Computed values

When the (100) facet of MgZn3O4 (space group C2/m) (11.0 Å thick film) is calculated with HSEsol, the electron affinity is 3.66 eV.
When the (110) facet of Pt5Au (space group P4/mmm) (3.9 Å thick film) is calculated with r2SCAN, the mean distance to the nearest neighbour is 2.722 Å, the distance between the film's outermost nuclei is 2.103 Å and the shortest distance between two atoms is 2.687 Å.
When a neutral Zn vacancy in Mg2HgZnTe4 (space group P3m1) (32-atom cell, from the pure elements) is calculated with r2SCAN, the formation energy is 2.76 eV.
When Nb8Mo6IrRu (space group Fmmm) is calculated with PBEsol, the formation energy is -0.21 eV/atom.
When a Sn atom occupying a Mg lattice site (SnMg) in B3 magnesium selenide (substituted fraction x = 1/27) is calculated with optB88-vdW (remark: doubtful: it includes the strain energy of another functional's geometry), the substitution energy is 2.79 eV.
When rhombohedral potassium niobium oxide (space group R3m) is calculated with LDA, the calculated widest gap near the Fermi level is 2.265 eV and the calculated gap between filled and empty levels is 2.265 eV.
We ran LDA on the (10-10) facet of BaNi2Ge (space group P6_3/mmc) (10.7 Å thick film) and found that its calculated band gap is 0.00 eV.
When a neutral N vacancy defect (VN) (site 1 of 3) in Ga6N5P (space group R3) (pure-element reservoirs, 24-atom supercell) is calculated with MACE-MPA-0+D3(BJ) (machine-learned potential), the formation energy is 2.70 eV.
When CoSn2 (cobalt distannide) (space group I4/mcm) is calculated with HSE06, the density of states within about 0.4 eV of the Fermi level is 0.318 states/eV per atom.
When GdPd2Si3 (space group P6/mmm) is calculated with SOGGA, the magnetic moment is 1.14 μB/atom.
When a neutral In vacancy defect (VIn) (12-fold site) in ZrIrIn5 (space group P4/mmm) (pure-element reservoirs, 28-atom supercell) is calculated with r2SCAN, the formation energy is 0.36 eV.
We ran r²SCAN+D3(BJ)-ATM on a neutral Ti vacancy defect (VTi) in Zr3Ti3Ge2Si (space group P31m) (27-site supercell) and found that its density of states within about 0.4 eV of the Fermi level is 0.772 states/eV per atom.
When a 2D slab of InS (indium monosulfide) (space group R-3m) (4 layers thick) is calculated with HSE06+D3, the electron effective mass is 0.21 m_e.
When a neutral O interstitial in NbMo6 (space group R-3) (35-atom cell, Nb-rich) is calculated with HSE06 (remark: doubtful: it includes the strain energy of another functional's geometry), the formation energy is 0.00 eV.
We ran PBEsol on the (100) facet of UOS (uranium oxysulphide) (space group P4/nmm) (9.4 Å thick film) and found that its surface energy is 1.03 J/m2.
When an Al atom occupying a Zn lattice site (AlZn) (site 3 of 4) in Mg3Zn4Se7 (space group R3m) (Al doping level: 8.33%) is calculated with SOGGA, the calculated gap between filled and empty levels is 0.000 eV.
We ran rev-vdW-DF2 on a (101)-oriented slab of YNi2Cu4 (film thickness ~8 Å, plane indexed on the ordered lattice, Pd replacing the outermost Cu atoms) (remark: doubtful) and found that its density of states within about 0.2 eV of the Fermi level is 0.854 states/eV per atom.
We ran HISS on a Pd atom occupying a Pt lattice site (PdPt) in Fr2PtH2 (space group I4/mmm) (substituted fraction x = 1/5) and found that its calculated widest gap near the Fermi level is 1.885 eV and its calculated gap between filled and empty levels is 1.885 eV.
When Cu4C4N4Se3S (space group R3m) is calculated with evGW@r²SCAN, the calculated band gap is 3.46 eV.
We ran r2SCAN on Cr2C (space group I4/mcm) and found that its density of states within about 0.4 eV of the Fermi level is 0.817 states/eV per atom.
We ran r2SCAN on LaIrSiP (space group P4/nmm) and found that its lattice constant a is 4.148 Å and its lattice constant c is 9.309 Å.
We ran HSE06+D3 on a sheet of In2Ga2Se3Te (space group Pm) (2 layers) and found that its calculated band gap is 1.63 eV.
When a neutral O vacancy defect (Va_O) (next to 2 Hf) in Ba3Hf2VO9 (space group P-3m1) (30-site supercell) is calculated with LDA (remark: doubtful), the density of states within about 0.4 eV of the Fermi level is 0.282 states/eV per atom.
When a Pb atom occupying an Al lattice site (PbAl) in Ni3ZnAl2 (space group P4/mmm) (substituted fraction x = 1/8) is calculated with HSE06, the substitution energy is 2.80 eV.